Computed values

Within r²SCAN, tetragonal Ni₆AlSe₂ in No. 107 is found to have a mean atomic volume of 13.0 Å³ per atom. Within r²SCAN, Mo3Pt5 in P4/mmm is found to have a density of states within about 0.2 eV of the Fermi energy of 0.699 states/eV per atom. hexagonal FeAl₅ in No. 189 (spins ferromagnetic) was studied in rMS-RPBEl, where its magnetic moment equals 0.10 Bohr magnetons per atom. Within AM05, trigonal MgBeCd₂Te₄ in No. 156 is found to have an E_f of -0.41 eV atom⁻¹. Within SevenNet-0 (machine-learned potential), tetragonal LaSc₃Co₄Ge₂Si₂ in No. 107 is found to have a mean atomic volume of 17.2 Å³ per atom. Within GGA-PBEsol, rhombohedral Nb₅CN₄ in No. 166 (at 15 GPa) is found to have a mean atomic volume of 10.2 Å³ per atom. monoclinic ordered Hf₀.₂₅Ti₀.₇₅S₂ in No. 12 was studied in MACE-MPA-0 (machine-learned potential) (remark: doubtful: it relaxed to a cell whose proportions differ from the given one's by over 8%; without LO-TO splitting), where its highest-frequency Γ mode without LO–TO splitting equals 373 cm⁻¹. cubic VAu₃ in No. 221 was studied in TPSS, where its density of states within about 0.2 eV of the Fermi energy equals 0.849 states/eV per atom, its average electron speed at the Fermi level equals 3.066 10⁵ m/s, its near-E_F spin polarization equals 42.47 % and its largest atomic spin magnetic moment equals 2.499 μB. triclinic C₇H₁₀O₅ in No. 1 (at 1 GPa) was studied in HSE06+D3(BJ), where its calculated band gap E_g equals 6.57 eV. Within r2SCANh, PbGe2SSe2 in Imm2 (at 2 GPa) is found to have a calculated band gap E_g of 0.60 eV. Within MS0, hexagonal Sc₃O in No. 182 is found to have an E_f of -1.53 eV atom⁻¹. Within SevenNet-0+D3(BJ) (machine-learned potential), monoclinic In₃Al₂Sb₃As₂ in No. 8 (at 1 GPa) is found to have a mean atomic volume of 29.1 Å³ per atom. Within MACE-MPA-0 (machine-learned potential), orthorhombic Mo₄Ag₃ in No. 69 is found to have a mean atomic volume of 16.5 Å³ per atom. Within r²SCAN, B19 WIr in Pmma (+2.4% uniaxial strain along [001], other dimensions held) is found to have an average nearest-neighbour interatomic distance of 2.727 angstrom, a smallest first-neighbour distance of iridium of 2.727 angstrom and a longest Ir bond length in the first coordination shell of 2.859 angstrom. Within LDA, hexagonal FeWP₂ in No. 187 (remark: doubtful: it includes the strain energy of another functional's geometry) is found to have an E_f of -0.57 eV atom⁻¹. TiTlBr6 in R-3 (on the lattice of TiInBr6) was studied in r²SCAN, where its density of states within about 0.2 eV of the Fermi energy equals 0.396 states/eV per atom.